Calculated properties

Compound  Space group  System  Theory  Remark  Result  experiment
PrTh  R-3m  -  r2SCAN  -  shear modulus μ 19 GPa; modulus of elasticity in tension 50 GPa  -
Ti5Pt  Cmmm  -  r2SCAN  -  shear modulus μ 46 GPa; modulus of elasticity in tension 124 GPa  -
Li12AuPa3Se16  C2  -  r²SCANh  -  volume per atom 21.6 Å3/atom  -
NaPb2IO6  P21/c  -  HSE06  -  computed energy gap 4.37 eV  -
double perovskite Cs2NaInBr6  -  -  r²SCAN+rVV10  -  formation enthalpy -1.64 eV per atom  -
ordered CdTe0.25Se0.75  I-42m, no. 121  carriers: holes  HSE06  -  minimum effective mass of holes over all directions at the HSE06 level 0.69 mₑ; HSE06-calculated hole mass mh along the highest-mass direction 0.70 mₑ; assured DOS mass md* for holes from HSE06 1.02 mₑ; valence-band Nv*K* at the HSE06 level 1.8; assured hole Fermi surface complexity factor (HSE06) 1.8; min[E_VB1(k) − E_VB2(k)] for the top two valence bands near the VBM (HSE06) 0.00 eV  -
Na2CuTaSe4  P-42m  (310) surface  r2SCAN  perhaps lowered by a distortion  E_surf 0.28 J/m²  -
Zr8C2O  C2/m, no. 12  (001) slab  r2SCAN  -  work function 3.79 eV  -
Hf2ZrC2  C2/m, no. 12  (10-1) slab  r2SCAN  -  E_surf 2.03 J/m²  -
α-Y2TiO5  -  gap: HSE06, wavelength: 589, thickness: 500  r²SCAN with independent particles and HSE06's gap, where absorption reaches 1 per μm  by direct transitions alone, 0.17 eV above the indirect gap  photon energy at α = 1 × 10⁴ cm⁻¹ 5.35 eV  -
PbCl2-type barium bromide  -  -  r2SCAN  -  volumetric mass density 4.76 g/cm^3; cohesive energy of the solid 4.11 eV per atom  density 4.781 g/cm³ (orthorhombic, 298 K), cohesive energy 4.04 eV per atom (heats of formation)
Ge7MoTe16  C2, no. 5  -  r²SCANh  -  volume per atom 36.0 Å3/atom  -
Zn3BeS4  R3m, no. 160  -  r²SCAN+rVV10  -  shallow-donor binding energy in the hydrogenic effective-mass approximation 50.2 meV; effective Bohr radius of a hydrogenic donor 17.4 angstrom; total (electronic + ionic) dielectric constant ε0 for screening of a point charge 8.2  -
Y2Cu3  Cmcm, no. 63  -  r2SCAN  -  spin polarization P of the electric current (P < 0 for minority spin) 0.00 %; minimum plasma frequency over all directions 2.89 eV; maximum directional plasma frequency ωp,max 4.70 eV; resistivity × mean free path (ρλ) 15.6 10⁻¹⁶ Ω m²; best-axis ρλ product 10.4 10⁻¹⁶ Ω m²; resistivity × electron MFP, worst axis 27.4 10⁻¹⁶ Ω m²  -
Ag2HgSI2  Cmc21  -  HSE06+D3  -  magnetization M 0.00 μB/atom  -
YAg16In7B8S32  I-4, no. 82  -  HSE06  -  volume per atom 20.4 Å3/atom  -